DFT results

grattarolaite (Fe₃O₇P) (No. 160) by r2SCAN meta-GGA -> cutoff MFP giving half of the total lattice thermal conductivity at room temperature by the BTE with the r2SCAN meta-GGA 20.1 nm, four-phonon (4ph) share of scattering among the phonons responsible for heat transport at room temperature from the Peierls–Boltzmann equation in r2SCAN 29.0 %
La3Ge2Cl (Immm) by r2SCAN meta-GGA -> cutoff MFP giving half of the total lattice thermal conductivity at room temperature by the BTE with the r2SCAN meta-GGA 29.9 nm, four-phonon (4ph) share of scattering among the phonons responsible for heat transport at room temperature from the Peierls–Boltzmann equation in r2SCAN 11.1 %
Ag2FeSnSe4 (I-42m) by r2SCAN meta-GGA -> cutoff MFP giving half of the total lattice thermal conductivity at room temperature by the BTE with the r2SCAN meta-GGA 35.2 nm, four-phonon (4ph) share of scattering among the phonons responsible for heat transport at room temperature from the Peierls–Boltzmann equation in r2SCAN 30.4 %
InPd₂Se₃ (No. 164) by r2SCAN meta-GGA -> cutoff MFP giving half of the total lattice thermal conductivity at room temperature by the BTE with the r2SCAN meta-GGA 15.9 nm, four-phonon (4ph) share of scattering among the phonons responsible for heat transport at room temperature from the Peierls–Boltzmann equation in r2SCAN 8.6 %
thiospinel magnesium thiochromite by r2SCAN meta-GGA -> cutoff MFP giving half of the total lattice thermal conductivity at room temperature by the BTE with the r2SCAN meta-GGA 140.0 nm, four-phonon (4ph) share of scattering among the phonons responsible for heat transport at room temperature from the Peierls–Boltzmann equation in r2SCAN 4.5 %
Ti₂ZrN₄ (No. 63) by r2SCAN meta-GGA -> cutoff MFP giving half of the total lattice thermal conductivity at room temperature by the BTE with the r2SCAN meta-GGA 8.4 nm, four-phonon (4ph) share of scattering among the phonons responsible for heat transport at room temperature from the Peierls–Boltzmann equation in r2SCAN 16.7 %
MnTaO4 (P-1) by r2SCAN meta-GGA -> cutoff MFP giving half of the total lattice thermal conductivity at room temperature by the BTE with the r2SCAN meta-GGA 48.8 nm, four-phonon (4ph) share of scattering among the phonons responsible for heat transport at room temperature from the Peierls–Boltzmann equation in r2SCAN 4.6 %
kesterite SnFeAg₂S₄ by r2SCAN meta-GGA -> cutoff MFP giving half of the total lattice thermal conductivity at room temperature by the BTE with the r2SCAN meta-GGA 27.4 nm, four-phonon (4ph) share of scattering among the phonons responsible for heat transport at room temperature from the Peierls–Boltzmann equation in r2SCAN 30.7 %